Cu₃Mn (space group R3̄m, #166) by optB86b-vdW (remark: not the ground state) → density of electronic states g(E) within roughly 0.2 eV on either side of the Fermi level 0.632 states/eV per atom, mean Fermi speed 3.686 10⁵ m/s, DOS spin polarization near EF -39.12 %, highest spin magnetic moment among all atomic sites 3.340 Bohr magnetons
PbCd3Se3Te (space group Pmm2), +1.5% biaxial strain in the (010) plane by GGA-PBEsol (remark: without LO-TO splitting) → top zone-centre optical mode 174 1/cm